Computed values

Compound	Symmetry	System	Functional	Remark	Result
the reaction AlH2(iPr-amd)* → AlH2* + iPr-amd* on Al/Ni-terminated NiAl(110)	-	iPr-amd: N,N'-diisopropylacetamidinate	harmonic transition-state theory on optB88-vdW//rev-vdW-DF2	the same calculation in rev-vdW-DF2 missed its lab check on barriers; a much lower path may exist; further bonds break past the saddle	log10 of the forward rate constant in s⁻¹ (200 °C) -16.9; log10 of the forward rate constant in s⁻¹ (300 °C) -11.8; log10 of the forward rate constant in s⁻¹ (400 °C) -8.1; log10 of the backward rate constant in s⁻¹ (300 °C, per site at unit coverages) -4.1; log10 of the reaction probability per collision from the gas (300 °C) -10.9
CF4 adsorbed on bare CoSi2(111), ending in a Si-Co-Si trilayer	-	coverage 0.91 per nm², intact	r²SCAN+rVV10	-	net Bader charge on the adsorbate -0.03 e; work function change on adsorption -0.04 eV
acetic acid adsorbed on hydroxylated anatase TiO2(001), with 4.7 terminal OH per nm²	-	intact molecule, surface coverage 0.78 nm^-2	HSE06-D3//r²SCAN+rVV10	not checked against measurements; the real surface's reconstruction is left out	adsorption energy (negative if bound) -0.87 eV
GaAl<sub>3</sub>P<sub>4</sub>	P-43m, cubic	Bi dopant on a P site (Bi<sub>P</sub>), atomically ordered alloy	DD-RSH-CAM	-	zero phonon line (electron capture at charge +1) 2.15 eV; relaxation energy (electron capture at charge +1) 0.33 eV; mean phonon energy (electron capture at charge +1) 32 meV; lower bound on the Huang Rhys factor (electron capture at charge +1) 10.2; classical barrier to nonradiative capture (electron capture at charge +1) 2.55 eV; emission peak if radiative (electron capture at charge +1) 1.82 eV
Ge (Fd-3m) with Bi on 3.12% of the Ge sites (1.4×10²¹ cm⁻³)	-	periodic array of neutral dopants, at the undoped r2SCAN lattice, no spin-orbit coupling, conduction band edge taken at L	TASK on r²SCAN geometries	not checked against measurements	Fermi level above the conduction band edge (undoped host with as many electrons in rigid bands) 0.564 eV; density of states at the Fermi level (undoped host with as many electrons in rigid bands) 6.5e+21 per eV per cm³
hydroxylated monoclinic HfO<sub>2</sub>(-111) (2.3 terminal OH and 2.3 bridging OH per nm²) with adsorbed RuO<sub>4</sub>	-	intact molecule, surface coverage 0.76 nm^-2	RPA+rSE@PBEsol//r²SCAN+rVV10	not checked against measurements	adsorption energy (negative if bound) -1.67 eV
bare Si0.5Ge0.5(100), with buckled dimers (p(2×2))	-	C atom (in C2H6N; bonded to 3 H and N; one of 2 alike) of reacted SiMe2(NMe2)2 (split into C4H12NSi (on Ge and Si) and C2H6N (on Si)), coverage 0.82 per nm²	HSE06 ΔSCF on r²SCAN+rVV10 geometries	its lab check passed, but had no case like this; one random arrangement of the alloy; other products may be lower	core-level C 1s binding energy (from the vacuum level of the adsorbate-free surface, calibrated to one measured line) 290.33 eV
GeFBr⁻ formation by gas-phase elimination of atomic Br from GeFBr<sub>2</sub>⁻	-	-	ωB97M-V//ωB97X-D3(BJ)	not checked against measurements	dissociation energy at 0 K 3.85 eV
reaction Co(iPr-dad)2(g) + SiCl4(g) → CoSi(s) + 4 CH3CHCH2(g) + 4 HCN(g) + 4 HCl(g)	-	iPr-dad: 1,4-diisopropyl-1,4-diazabutadiene	rev-vdW-DF2	this method missed its lab check, putting depositions too far uphill	electronic reaction energy 9.91 eV; reaction free energy with each gas at 1 bar (200 °C) 1.00 eV; reaction free energy with each gas at 1 bar (300 °C) -0.64 eV; reaction free energy with each gas at 1 bar (400 °C) -2.27 eV
gas-phase dissociation SiMe2(NHtBu)⁺ → SiMe2⁺ + NHtBu	-	-	ωB97M-V//ωB97X-D3(BJ)	not checked against measurements	dissociation energy at 0 K 5.52 eV
gaseous Ga(NEtMe)3⁻	-	doublet, anion of: tris(ethylmethylamido)gallium	ωB97X-D3(BJ)	-	shortest Ga-N distance (center to ligand) 1.925 Å; longest Ga-N distance (center to ligand) 1.949 Å; smallest N-Ga-N angle 106 degrees; largest N-Ga-N angle 109 degrees
substitutional F at the O site in a-InGaZnO with In:Ga:Zn = 3:1:2	-	site mean, E<sub>F</sub> set to the CBM, μ values = ½E(F<sub>2</sub>) and ½E(O<sub>2</sub>)	HISS	a learned potential made the glass; not checked against measurements; some sites trap no further electrons	formation energy (charge +1) -0.69 eV